Simulation summary

third transition state in the aqueous cleavage of the Si-O bond of Si(OSiH3)2(OH)-OSiH3 (a cluster model of SiO2) by water (helped by ethylenediamine), 3 further explicit waters, etchant at 1 mol/L, associative path; at this point: Si-O breaks; B3LYP-D4/C-PCM; Si-O distance (bond to the leaving group): 2.374 Å; magnitude of the imaginary frequency: 152 cm-1
reaction Mo(PhEt)* + O* → Mo* + cyclo[C(CH2CH3)(O)CHCHCHCHCH]* on Mo(321), PhEt: ethylbenzene; optB88-vdW//rev-vdW-DF2 (remark: this method puts whole depositions too far uphill); reaction energy (each species adsorbed separately): 1.63 eV
surface reaction CH₃C(CH)CH₃_ads → CH₃C(C)CH₃_ads + H_ads on single-crystal Ru(101̄5); rev-vdW-DF2 (remark: this method missed its lab check); activation barrier from the adsorbed reactant: 0.29 eV
an isolated pair of neutral S and Ge atoms, lowest electronic state found, head-on collision, by centre-of-mass energy; scalar-relativistic MP2 (remark: not checked against measurements); distance of closest approach (at 1000 eV): 0.502 Å; distance of closest approach (at 3000 eV): 0.3318 Å